First-principles data

Calculations on the reaction Ru(acac)3* → Ru(acac)2* + acac* on Al-terminated RuAl(100) precovered with 1.9 CH3CH(CH2)CH3 per nm² (1.61 nm² cell, acac: acetylacetonate) with harmonic transition-state theory on rev-vdW-DF2 (remark: this method missed its lab check on clean surfaces' barriers; a lower path may have been missed; any barrier to entering the layer is left out; no saddle, and the path may rise further; may be too fast, as any rise to the separated fragments isn't counted) yield a log10 of the reaction probability per collision from the gas (300 °C, if the layer doesn't block it) of 0.0.

Calculations on C on O's site next to Sr on Zr's site in monoclinic ZrO2 [P21/c] (charge +1, spin 1/2, on the O site with 3 Zr at a mean 2.09 Å, about C1 symmetry, nucleus: O with 1 C at 1.35 Å, 2 Zr at 2.12 to 2.66 Å and 1 Sr at 2.34 Å, 1.35 Å from the atom with the most spin) with HSE06 hybrid DFT (remark: this charge is never the stable one) yield an isotropic ¹⁷O hyperfine coupling a of -13.4 MHz, an axial ¹⁷O hyperfine coupling b (A∥ = a + 2b) of -18.2 MHz, a quadrupole coupling eQVzz/h of ¹⁷O of -7.55 MHz, a field-gradient asymmetry η of 0.23, a net spin on the atom (in its Voronoi cell) of 0.108 electrons and a net s spin on the atom (in its PAW sphere) of 0.002 electrons.

Calculations on an O atom (bonded to 1 In, 2 Ga and 1 Zn; 2.90 Å from the defect) at interstitial H (charge -1; as H on metal; nearest metals Ga at 1.5 Å, Ga at 2.6 Å, Ga at 2.8 Å, Ga at 3.4 Å and Zn at 3.4 Å) in amorphous phase of In-Ga-Zn-O with 1:2:1 cation stoichiometry with r2SCAN meta-GGA (remark: not checked against measurements; a learned potential made the glass; usually not the lowest form at this charge; includes a lasting rearrangement of the glass; without the cell's charged background, about 0.2 eV higher per unit of positive charge; with the core hole its sign may differ) yield an initial-state O 1s binding-energy shift (relative to its element's mean in the defect-free film) of 0.37 eV and an initial-state O 1s binding-energy shift (relative to the same atom without the defect) of 0.01 eV.

Calculations on an O atom (neighbours Ga at 1.88 Å (which has 4 O), Zn at 1.91 Å (4 O), Zn at 2.04 Å (5 O), Zn at 2.12 Å (5 O)) in non-crystalline Ga-Zn oxide of metal composition Ga:Zn = 1:5 (melt-quench model no. 3, without defects, 1 eV smearing, energy calibration from the experimental ZnO peak position) with r²SCAN with half a core hole (remark: such values missed their lab check; a learned potential made the glass) yield an onset of the O K-edge absorption (where the cross-section reaches 0.25 Mb) of 532.27 eV, a centroid of the O K-edge absorption (over 528 to 548 eV) of 539.03 eV and a peak energy of the O K-edge absorption (the only peak) of 535.8 eV.

With GGA-PBEsol, we obtain for a 3-atom Mg cluster on Ag(111) (lowest form found, unreacted with the surface) (remark: the same calculation in r2SCAN+rVV10 missed its lab check) a binding energy per atom against isolated adatoms (positive if bound) of 0.05 eV, an energy to detach one atom as an isolated adatom of 0.21 eV, an energy per atom relative to the bulk metal of 0.04 eV and a binding energy per atom against free atoms (positive if bound) of 1.67 eV.

Calculations on Hf-site W paired with Hf-site Zr (WHf–ZrHf) in monoclinic HfO<sub>2</sub> (charge +1, spin 1/2, about C1 symmetry, nucleus: O with 1 W at 1.91 Å and 2 Hf at 2.15 to 2.19 Å, 1.91 Å from the atom with the most spin) with HSE06 hybrid DFT yield a principal ¹⁷O hyperfine value (smallest in size) of 6.66 MHz, a principal ¹⁷O hyperfine value (middle in size) of -8.35 MHz, a principal ¹⁷O hyperfine value (largest in size) of 12.6 MHz and a core-polarization part of the isotropic ¹⁷O hyperfine coupling of 0.72 MHz.

With PBE0-D3(BJ) on r²SCAN+rVV10 geometries, we obtain for one HF molecule in BSG oxide with a 4:15 B-to-Si atomic ratio (simulation cell Si<sub>30</sub>B<sub>8</sub>O<sub>72</sub>) (most favorable site in one cell, center to nearest glass atom 2.53 Å before insertion, shortest contact after insertion 1.62 Å for H–O) (remark: not checked against measurements; the glass is a bond-switching model) a solution energy (from the free gas, negative if bound) of -0.48 eV.

With r2SCAN meta-GGA, we obtain for an excess fluorine atom in a-Ta<sub>75</sub>Si<sub>25</sub> (single cell, lowest-energy site, Ta neighbors at 2.06, 2.18, 2.21 and 2.25 Å, no ZPE) (remark: not checked against measurements; a most stable site has a host atom moved to another place, and a lower one may have been missed; a learned potential made the glass) a solution energy at the most stable site (per atom, from F2 gas) of -2.76 eV.

With HSE06 hybrid DFT, we obtain for interstitial C near the interface of SiO2 on 4H-SiC(1-100) (1.1 Å into the amorphous SiO2 from interface 1, bonded to 1 C + 1 O at charge +2, bonded to 1 O at charge -2, Fermi level at the VBM of 4H-SiC, against graphite) (remark: one site in one model; includes a wider rearrangement of the stack; not checked against measurements) a formation energy (charge +2) of -0.08 eV.

With B3LYP-D4/C-PCM with no outer waters, we obtain for aqueous [Fe(C6H9N3O2)(OH)(H2O)3]²⁺ (octahedral, sextet, ligand bound by 1 carboxyl O and 1 ring N, protonated at amine N and ring N; ligand, in any protonation state: L-histidinate) a highest harmonic wavenumber of 3817 cm-1.

With r²SCAN+rVV10, we obtain for Si(OEt)4 adsorbed on bare Cu2O(111) (coverage 0.81 per nm², intact) a net Bader charge on the adsorbate of 0.14 e and a vacuum level shift on adsorption of -0.72 eV.

Calculations on an In atom (with a share of the trapped electrons; neighbours O at 2.05, 2.13 and 2.23 Å; nearest metal Zn at 2.63 Å; 3.57 Å from the defect) at interstitial H (charge -1; as a hydroxyl; nearest metals Zn at 2.5 Å, In at 2.8 Å, Zn at 2.9 Å, Zn at 3.1 Å and In at 3.1 Å) in amorphous In-Zn oxide (In:Zn = 1:2) with r²SCAN ΔSCF (remark: not checked against measurements; a learned potential made the glass; it may ionize in a larger cell; metals trap two of the electrons, and in HSE06 such forms are almost never as stable as charge +1; without the cell's charged background, about 0.2 eV higher per unit of positive charge) yield a core-level In 3d binding-energy shift (relative to its element's mean in the defect-free film) of -0.62 eV.